DFT results

At the LAK + Boltzmann transport with a constant mean free path level, NbVP (niobium vanadium phosphide) (Pnma, no. 62) (r2SCAN structure, axes b < a < c) (remark: the same calculation in r2SCAN missed its lab check) shows an effective carrier density derived from the magnitude of the averaged Hall coefficient at 295 K of 3.75 ×10²² cm⁻³ and a Hall mobility per nm of mean free path at 295 K of 1.43 cm²/Vs.

According to B2GP-PLYP-D3(BJ)//ωB97X-D3(BJ), gaseous RuOCl (name: chlorooxoruthenium) (remark: not checked against measurements; spin-contaminated) has an E(neutral) − E(anion) at the anion's equilibrium geometry of 3.59 eV.

At the optB88-vdW//rev-vdW-DF2 level, the reaction Mo((CH3)3CN)2Cl2* → Mo((CH3)3CN)Cl2* + (CH3)3CN* on Mo(110) (remark: the same calculation in rev-vdW-DF2 missed its lab check; the barrier may be far too high, as the path may not begin at the reactant's lowest pose; it probably has a faster way to split; further bonds break past the saddle) shows an ETS − EIS, with the adsorbed reactant as initial state of 0.45 eV and a transition-state energy referenced to the vapor-phase reactant of -5.09 eV.

At the ωB97M-V//PBE0-D3(BJ) level, the gas-phase reaction SiF3(Me-amd) → SiF3 + Me-amd (Me-amd: N,N'-dimethylacetamidinato) (remark: not checked against measurements) shows a bond dissociation energy at 298 K (as an enthalpy) of 465.4 kJ/mol, a ΔG (298 K, 1 bar) of 408 kJ/mol, a ΔG (500 K, 1 bar) of 368 kJ/mol and a ΔG (700 K, 1 bar) of 328 kJ/mol.

At the rev-vdW-DF2//r2SCAN+rVV10 level, a neutral Sb atom on Si's site in Si(001)-(2×1)-H surface with the in-plane lattice strained +3.0% from its unstrained value (2.51 nm² cell) (remark: r2SCAN+rVV10 missed its lab check) shows an E(top layer) − E(layer 9) of 0.26 eV, a ΔE_seg (L9 → L2), <0 favourable of -0.12 eV, an E(layer 3, between dimer rows) − E(layer 9) of -0.14 eV, a segregation energy from layer 9 to layer 3 (beneath a dimer row), negative if favorable of 0.07 eV, an E(layer 4, between dimer rows) − E(layer 9) of -0.11 eV and a ΔE_seg (L9 → L4, sub-dimer-row site), <0 favourable of 0.09 eV.

According to harmonic transition-state theory on r2SCAN+rVV10//rev-vdW-DF2, WOBr4(ads) → WOBr3(ads) + Br(ads) on the W(110) surface (remark: the same calculation in rev-vdW-DF2 missed its lab check on barriers; a bond is so stretched that an adsorbate may be little more than its pieces; no saddle, as the path falls straight to the products; a reactant or product has no intact minimum) has a log10 of the reverse rate coefficient in s⁻¹ per surface site at 300 °C, for unit coverages of the reacting species of 1.8.

At the r2SCAN+rVV10 level, the reaction N-SiH2(NEt2)* + NH2 → N-SiH(NEt2)* + NH3 (hydrogen abstraction by a radical; following N-H* + SiH2(NEt2)2 → N-SiH2(NEt2)* + HNEt2; the grafted Si is bonded to one NH of the surface) on β-Si3N4(0001) with 6.0 NH2 and 6.0 NH per nm² (1.50 nm² cell) (remark: not checked against measurements; no other adsorption site was searched) shows a binding energy of the reactant to the surface (negative if bound) of -0.26 eV.

At the RPBE//rev-vdW-DF2 level, hydrogenation of the surface acac ligand to Hacac* by H2O2*, leaving OOH*, on Rh(111) (Hacac: acetylacetone (enol), acac: acetylacetonate) (remark: not checked against measurements; a bond is so stretched that an adsorbate may be little more than its pieces) shows a reaction energy for separately adsorbed reactants and products of -0.04 eV.

At the transition-state theory on r2SCAN+rVV10 level, the reaction HfCl4 → HfCl3* + Cl* at a full inhibitor layer of ethanol (bound by EtOH → C2H5O* + ½ H2; 6.7 per nm²), less one molecule per cell, on pristine (100) surface of TiN (1.78 nm² cell, gas at 10 Pa) (remark: not checked against measurements; from a constrained structure, not a true saddle; the rate leaves out the wait in a deeper state, so may be far too fast; the top may be a constrained point on the way into the layer; with estimated vibrations) shows a log10 of the net rate per site in s⁻¹ at 150 °C, for this reaction in the absence of competing ones of 2.5, a log10 of the net rate per site in s⁻¹ at 250 °C, for this reaction in the absence of competing ones of 1.9 and a log10 of the net rate per site in s⁻¹ at 350 °C, for this reaction in the absence of competing ones of 1.5.

According to RPBE ΔSCF on r2SCAN+rVV10 geometries, a Cl atom (in Al2Cl5; bonded to Al, and to Cu of the surface; one of 2 alike) of reacted Al2Cl6 (split into Al2Cl5 (on Cu) and Cl (on Cu)) on bare Cu(111) (coverage 1.14 per nm²) (remark: its lab check passed, but had no case like this; other products may be lower) has a binding energy of the Cl 2p3/2 photoemission line (zero at the Fermi level, calibrated using one measured line) of 198.54 eV.

According to rev-vdW-DF2//r2SCAN+rVV10, an inhibitor layer of iodoethane (bound by EtI → C2H5* + I*) on amorphous HfO2 surface bearing 6.7 OH groups per nm² (1.19 nm² cell) (remark: r2SCAN+rVV10 missed its lab check on layers' densities and losses; one patch of a glass that a learned potential made) has a ΔE_rxn per added molecule, 0 → 0.8 nm⁻² of -1.13 eV, a ΔE_rxn per added molecule, 0.8 → 1.7 nm⁻² of -1.03 eV and a ΔE_rxn per added molecule, 1.7 → 2.5 nm⁻² of 0.02 eV.

At the r²SCAN level, a carbon–carbon defect pair (C_O–C_O) in α-alumina (charge -2, C1 symmetry, further mode above the host's phonon bands: the only one, largest on an O with 3 Al as neighbours) shows an ω_harm of 920 cm^-1.

At the r2SCAN ΔSCF level, a vacancy–oxygen defect pair (V_Al–O_N) in aluminum nitride (charge -2, atom: O with 3 Al at 1.81 to 1.82 Å, part of the defect) (remark: such values missed their lab check) shows an O 1s XPS chemical shift vs. O on the N site (q = +1) of -2.51 eV, an initial-state term of ΔEB(O 1s) (reference: O on the N site, defect charge +1) of -2.82 eV and a final-state relaxation contribution to the O 1s BE shift (reference: O on the N sublattice at charge +1) of 0.31 eV.

According to HSE06 ΔSCF, the mean line of the regular O atoms inside the amorphous SiO2 in a stack of SiO2 film on a relaxed Si0.25Ge0.75(001) substrate (remark: one small model of the interface; the alloy is an ordered stand-in) has an O 1s line position on the binding-energy scale (Si0.25Ge0.75 VBM at zero, calibrated to one measured line) of 532.89 eV.

According to RPBE ΔSCF on r2SCAN+rVV10 geometries, a C atom (bonded to O and Co; one of 2 alike) of intact adsorbed Co(CO)3(NO) on bare NiSi(010), in the setting Pnma, whose b is the shortest axis (coverage 0.89 per nm²) (remark: its lab check passed, but had no case like this; the thin slab distorts; the surface is metastable, as it has a lower form; partly dissociated, with a bond stretched by over 18%; a bond of the surface opens) has a binding energy of the C 1s photoemission line (zero at the Fermi level, calibrated using one measured line) of 286.20 eV.

According to HSE, Sn on Si's site in alpha-quartz SiO2 (P3221) (remark: this charge state isn't settled) has a nearest-neighbour distance dNN of Sn (neighbour: O), charge 0 of 1.89 Å, a distance of the Sn atom from the lattice site, charge 0 of 0.11 Å, a nearest-neighbour distance dNN of Sn (neighbour: O), charge -2 of 2.05 Å and a distance of the Sn atom from the lattice site, charge -2 of 0.58 Å.

At the r2SCAN+rVV10 level, a gain peak (mostly the Si-H stretch of SiH bonded to three Si) in the infrared difference spectrum (after less before, reacting groups only, field normal to the surface, 20 cm-1 line width) of the step O-H* + HfCl4 → O-HfCl3* + HCl on (2×1)-reconstructed Si(100) surface with each dimer capped by one OH and one H and all OH on the same side of the row (1.2 nm² cell) (remark: not checked against measurements; this method's intensities are noisy on Si and Ge, and weak ones by twofold or more; the product may have lower forms) shows an IR band strength gained per cell, quoted for a single line with the same peak height of 6.2 km/mol.

At the r²SCAN level, an In atom (bonded to 6 O; 2.68 Å from the defect) at interstitial H (charge +1; as a hydroxyl; nearest metals Ga at 2.4 Å, Ga at 2.6 Å, In at 2.7 Å, In at 2.8 Å and Ga at 2.9 Å) in amorphous InGaZnO4 quenched at 270 K/ps (remark: not checked against measurements; a learned potential made the glass; without the cell's charged background, about 0.2 eV higher per unit of positive charge; with the core hole its sign may differ) shows an initial-state In 1s core-level shift (CLS) from the mean In binding energy in the defect-free film of 0.37 eV and an In 1s binding energy shift without final-state effects, relative to the same atom in the absence of the defect of 0.36 eV.

According to optB88-vdW//rev-vdW-DF2, PF3 adsorbed on Ir(111) (1.03 nm² cell) has an average binding energy per adsorbate at 6.8 per nm², with negative meaning bound of -1.25 eV.

According to LAK on r2SCAN geometries, an O atom (bonded to 3 Ga; 3.70 Å from the defect) at interstitial H (charge +1; as a hydroxyl; nearest metals Zn at 2.4 Å, In at 2.5 Å, In at 2.7 Å, Ga at 3.0 Å and In at 3.0 Å) in a-InGaZnO (In:Ga:Zn = 3:1:2) (remark: such values missed their lab check; a learned potential made the glass) has a nuclear quadrupole coupling constant C_Q of ¹⁷O of 5.72 MHz.

According to HSE, a near-interface O vacancy with 2 N substituted for 2 O beside it, for amorphous HfO2 on amorphous In3GaZn2O8 (0.1 Å into the amorphous HfO2 from interface 1) (remark: one site in one model; the defect moves or rebonds away from this site; this method missed its lab check) has an isotropic HFCC (14N) of the atom with the largest spin population, charge state +3 of 20.2 MHz.

At the PBEsol + transition-state theory with r2SCAN vibrations level, the silicon self-interstitial in trinickel silicide (Pm-3m, no. 221) (remark: the same calculation in r2SCAN missed its lab check on diffusion in compounds; its lowest form is Si on Ni's site plus Ni interstitial) shows a log10 of the defect diffusion coefficient in cm²/s at 300 °C of -6.8.

According to r2SCAN-D4/SMD//B3LYP-D4, aqueous Si–Ge hydrolysis (cluster: SiH2(GeH3)-GeH3, model for: SiGe, reagent: H2O, assisting species: NH3) (3 further explicit waters, etchant at 1 mol/L, direct path with no adduct) (remark: this method missed its lab check) has a free energy of the pre-reaction complex with respect to the isolated reactants at 25 °C of 29.1 kJ/mol, a Gibbs free energy ΔG of transition state 1 (where Si–O forms, Si–Ge breaks and H is transferred) relative to the reactants at infinite separation at 25 °C of 71.6 kJ/mol, an intermediate free energy referenced to the free reactants (bond broken, entering group bonded to the centre, 25 °C) of 45.6 kJ/mol, a Gibbs free energy change from the isolated reactants to the second transition state (hydrogen transfer) at 25 °C of 41.0 kJ/mol and a G_rel of the product complex (25 °C, reference: infinitely separated reactants) of -30.8 kJ/mol.

At the r²SCAN level, manganese diffusing by the vacancy mechanism in tungsten carbide (P-6m2, no. 187) (on W's site, paired with a vacancy of W) (remark: not checked against measurements) shows an Eb(solute–vacancy), with Eb > 0 for attraction of 0.15 eV.

According to scalar-relativistic LDA, an isolated F⁰–S⁰ atom pair (lowest electronic state found, relative to the separate atoms) (remark: not checked against measurements) has an interaction energy at a separation of 0.1 Å of 10702.9 eV, an interaction energy at a separation of 0.125 Å of 7511.9 eV, an interaction energy at a separation of 0.15 Å of 5547.7 eV, an interaction energy at a separation of 0.2 Å of 3298.8 eV, an interaction energy at a separation of 0.25 Å of 2083.3 eV and an interaction energy at a separation of 0.3 Å of 1374.7 eV.

According to rev-vdW-DF2//r2SCAN+rVV10, the reaction [C2H3O2]* + Ru(tmm)(CO)3 → [C2H3O2]Ru(tmm)(CO)2* + CO (Ru(tmm)(CO)3 = tricarbonyl(trimethylenemethane)ruthenium) at a full inhibitor layer of acetic acid (bound by AcOH → C2H3O2* + ½ H2; 7.6 per nm²), less one molecule per cell, on bare Ru(0001) (1.57 nm² cell) (remark: not checked against measurements) has a ΔEr for forming the adsorbed products from the non-interacting reactants of 1.51 eV and a reaction energy between isolated reactants and isolated products of 1.57 eV.

According to r2SCAN+rVV10, isolated Ti atom on defective free-standing ML 1H-WSe2 (one V_Se, upper Se sublayer) (where it lands from below) (remark: this method missed its lab check) has a z − z_mid, with z_mid the mid-plane of the sheet of -3.15 Å.

At the PW6B95-D3(BJ)//ωB97X-D3(BJ) level, the gas-phase protolysis TiCpCl3 + CH3OH → Ti(CH3O)CpCl2 + HCl (remark: the same calculation in ωB97M-V missed its lab check on transition metals' reaction enthalpies) shows a ΔrH(298 K) of 3.1 kJ/mol.

According to r²SCAN, a Zn atom (bonded to 4 O; 3.00 Å from the defect) at an O vacancy (charge 0; the missing O was bonded to 1 In and 3 Zn; nearest metals In at 1.5 Å, Zn at 1.8 Å, Zn at 1.9 Å, Zn at 2.6 Å and Zn at 3.0 Å) in a-InGaZnO (In:Ga:Zn = 5:1:6) (remark: not checked against measurements; a learned potential made the glass; with the core hole its sign may differ) has an initial-state Zn 1s core-level shift (CLS) from the mean Zn binding energy in the defect-free film of 0.12 eV and a Zn 1s binding energy shift without final-state effects, relative to the same atom in the absence of the defect of 0.12 eV.

According to RPBE on r2SCAN geometries, Ru on Nb's site in amorphous NbN (mean over sites) (remark: not checked against measurements; a learned potential made the glass; the electronic state varies in some hops; sites were chosen for an easy hop of the host's atom) has an Em into a neighbouring V_Nb of 1.19 eV and an activation energy offset from niobium self-diffusion by vacancy hopping (migration energy difference minus vacancy binding energy) of -0.18 eV.

At the transition-state theory with Eckart tunneling on PW6B95-D3(BJ)//ωB97X-D3(BJ) level, the gas-phase abstraction reaction of MoOCl4 with CH3 to give MoOCl3 and CH3Cl (remark: not checked against measurements; overstated, as the saddle lies below the reactants) shows a log₁₀[k∞(100 °C)/(cm³ molec⁻¹ s⁻¹)] of -9.9, a log₁₀[k∞(200 °C)/(cm³ molec⁻¹ s⁻¹)] of -10.2, a log₁₀[k∞(300 °C)/(cm³ molec⁻¹ s⁻¹)] of -10.4 and a log₁₀[k∞(400 °C)/(cm³ molec⁻¹ s⁻¹)] of -10.5.

According to DD-RSH-CAM, interstitial iron in 2H-tungsten diselenide (remark: a lower state may be missing; less sure for a partly filled d or f shell; this method missed its lab check) has a double donor level (+2/+1) above Ev of 0.78 eV, a double donor level (+2/+1) below Ec of 0.73 eV, a donor level (+1/0) above Ev of 1.48 eV and a donor level (+1/0) below Ec of 0.03 eV.